Formula	Symmetry	System	Theory	Remark	Work function [eV]
Ge2LaPd4(001)	P4_2/mnm	5.9 Å film	PBEsol	-	3.86
Sc4FeBi	C2/c	(010) surface, 12.4 Å film	optB88-vdW	-	2.79
Ag4Cu3(100)	I4mm	4.2 Å film	PBEsol	doubtful	4.31
Mo3Co3Al2	R32	(10-10) surface, 4.0 Å film	optB88-vdW	-	4.18
Cu2InS2Se(010)	Cc	17.4 Å film	LDA	-	5.65
TaTiW2(110)	F-43m	6.7 Å film	AM05	-	4.28
FeO6Sb2	-	thin (100)-oriented layer, about 9 Å thick	LDA	-	6.14
MoRu6(100)	C2/m	8.4 Å film	r2SCAN	-	4.38
AuAg4Sn	-	(010) film, about 9 Å thick (on the ordered crystal's own axes), with In for the outermost Sn	HSEsol	-	4.15
SrCo2PAs	I4mm	(100) surface, 5.7 Å film	HSE06	doubtful	3.59
MoNbW4(110)	Amm2	7.8 Å film	HSE06	-	4.21
AgBa6Mg5(100)	Cmmm	9.0 Å film	r2SCAN+SOC	-	2.52
AgIrSc2(110)	Fm-3m	9.3 Å film	HSE12s+SOC	-	3.75
Sc2PBi	P63/mmc	(11-20) surface, 9.4 Å film	PBEsol	-	3.64
CNSc4(010)	C2/m	6.5 Å film	r2SCAN	-	3.08
Al5Ir4Ta(101)	P4/mmm	8.7 Å film	LDA	-	4.49